Computed values

GGA-PBE run on BaMg2Si2 (space group I4/mmm) finished: density = 3.35 g cm⁻³, energy above the lowest-energy combination of other phases = -8 meV per atom, cohesive energy (E_coh) = 3.15 eV per atom, density of states at the Fermi energy = 0.24 per eV per atom
r²SCAN run on CsRbZnO2 (space group C2/m) finished: density = 5.09 g cm⁻³, cohesive energy (E_coh) = 3.12 eV per atom
HSE run on Ca3NF3 (space group Pm-3m) finished: calculated E_g (direct) = 3.40 eV
HSE run on Pb3Cu2Si2S8 (space group C2) finished: calculated bandgap energy = 2.11 eV
ΔSCF r²SCAN with Berry-phase dipoles run on OV (q = 0) in 3C-SiC with strain components (+1.5%, +1.5%, −1%) finished: z component of the Stark dipole = -0.623 D
r²SCAN, with faces that a learned potential relaxed and DFT didn't run on NdNiSb (space group P4/nmm), face: (0 0 1) finished: nanoparticle formation energy ΔE_f at a size of 5 nm, using slab models relaxed only with a machine-learned interatomic potential = -0.667 eV per atom
r²SCAN run on SrSm2Al2O7 (space group I4/mmm) finished: self-trapped hole level depth = 1.69 eV, self-trapping energy for holes = 0.55 eV
r²SCAN run on NbMoAs2S4 (space group R3m) finished: formation energy per atom = -0.77 eV per atom
PET-MAD, on a structure that it relaxed and DFT didn't run on Pt2ZnGa (space group P4/mmm), (102) surface plane finished: C adsorption energy from a machine-learned potential (structure relaxed with the same potential) = 3.45 eV, MLIP adsorption energy of CH3 (MLIP-relaxed structure) = 0.59 eV, adsorption energy difference E_ads(C) − E_ads(CH3) from MLIP relaxations = 2.86 eV
r²SCAN run on Pd9B (space group Cm) (remark: the magnetic order is undecided) finished: magnetic moment = 0.11 μ_B/atom
GGA-PBEsol run on Au on H on 2-plane Si on GaAs(110) finished: log10 of the mid-gap state density = 13.12 per eV and cm², work of separation = 0.933 J/m^2
r²SCAN run on Ca3Mg4Ge4 (space group Immm) finished: V/N = 22.4 Å3/atom
r²SCAN run on B33 ZrAl finished: density = 5.00 g cm⁻³, energy above the lowest-energy combination of other phases = 22 meV per atom, cohesive energy (E_coh) = 5.16 eV per atom, density of states at the Fermi energy = 0.58 per eV per atom [lab value: density 5.022 g/cm³ (X-ray density)]
r²SCAN run on Nd2Ni3IrP4 (space group P-4m2) finished: formation energy per atom = -1.01 eV per atom
GGA-PBEsol run on niobium in copper at −1.5 GPa and 560 °C (remark: positive pressure is hydrostatic tension) finished: E_bind(sol–vac) = 0.0972 eV, relaxation volume of the impurity atom = 7.94 Å3, effective attempt frequency = 4.64 THz
r²SCAN+rVV10 run on CeThN3H (space group P3m1) finished: density = 8.44 g cm⁻³, energy above the lowest-energy combination of other phases = -2 meV per atom, cohesive energy (E_coh) = 6.03 eV per atom
r²SCAN+rVV10 run on KLiTe (space group P4/nmm) finished: density = 3.25 g cm⁻³, energy above the lowest-energy combination of other phases = -68 meV per atom, cohesive energy (E_coh) = 2.94 eV per atom
r²SCAN run on CaPd3 (space group Pm-3m) finished: density = 8.74 g cm⁻³, energy above the lowest-energy combination of other phases = 49 meV per atom, cohesive energy (E_coh) = 4.12 eV per atom, density of states at the Fermi energy = 0.72 per eV per atom
effective-mass theory with HSE06 parameters and dopant level, in ionisation statistics run on strained GaAs:Ge with N_Ge = 2×10¹³ cm⁻³ and ε = +0.52% finished: freeze-out temperature = 37.1 K
VASP (RPBE) run on Pt-covered Ru(0001) held at 175 °C under 1000 Pa finished: lowest second-layer exchange energy = 0.61 eV, energy barrier for O + H = 0.96 eV, activation barrier for OH + H = 0.60 eV, log10 t_clean (t_clean in seconds) = -0.83
RPBE run on Hf3Mo2C4 (space group C2/m), (31-2) surface finished: ΔE_H (RPBE) = -0.59 eV, ΔE_N (RPBE) = -1.18 eV, RPBE adsorption energy of H relative to that of N = 0.59 eV
Our DFT code (LDA) run on H in Mo (c_Rh = 100 ppm, T = 100 °C) finished: migration barrier ΔE_m = 0.117 eV, trap-site binding energy = 0.271 eV, log10 of the apparent diffusivity in m²/s = -8.986, log10 K_S,eff (K_S,eff in mol m⁻³ Pa^−½) = -5.09
r²SCAN+rVV10 run on Sr(HSeO3)2 (space group P-1) finished: formation energy per atom = -1.48 eV per atom
r²SCAN run on Hf2CoCuGe2 (space group P3m1), (10-12) surface plane, nonmagnetic calculation finished: E_surf = 1.99 J/m^2
r²SCAN run on CsAlSiO4 (space group F-43m) finished: magnetic moment = 0.00 μ_B/atom
GGA-PBE run on marcasite-type CuSe2, (010) surface plane finished: E_surf = 0.13 J/m^2
r²SCAN+rVV10 run on Na2PbZnO4 (space group P2/m) finished: calculated bandgap energy = 1.30 eV
r²SCAN+rVV10 run on Li2BaPbS4 (space group I-42m) finished: magnetic moment = 0.00 μ_B/atom
Our DFT code (r²SCAN) run on 4H-SiC:Al ([Al] = 10^19.3 cm⁻³, growth temperature 1525 °C, anion share 1) finished: log10 p (cm^-3) = 18.54, log10 of the compensating charge density in e/cm³ = 12.94, μ − μ_sat = -0.452 eV
r²SCAN+rVV10 run on Cu3I2Cl (space group Pnma) finished: magnetic moment = 0.00 μ_B/atom
r²SCAN run on HeZr8C4 (space group R-3m) finished: magnetic moment = 0.00 μ_B/atom
Our DFT code (PBEsol) run on Si: the Si(001) surface with 1 B, 2 Cl and 2 H added, structure c315ea finished: energy relative to the starting structure = 0.50 eV